DFT results

At the r2SCAN meta-GGA level, V_O defect in amorphous InGaZnO4 with a low density of 5.24 g/cm³ (average over samples, Fermi energy at the conduction band bottom, with respect to ½O2) (remark: a learned potential made the glass; not checked against measurements) shows a ΔEf of the most stable configuration among the sites, q = +2 of 2.18 eV and a ΔEf of the most stable configuration among the sites, q = 0 of 2.62 eV. According to r2SCAN meta-GGA, H interstitial in amorphous In-Ga-Zn-O (In:Ga:Zn = 3:2:1) (realization no. 1 of the 174-atom cell, electron chemical potential at the CBM, atomic reference ½H2) (remark: a learned potential made the glass; not checked against measurements) has a ΔEf of the most stable configuration among the sites, q = +1 of -1.23 eV and a ΔEf(q = -1) at the lowest-energy site, with q = -1 limited to the hydride of 0.90 eV.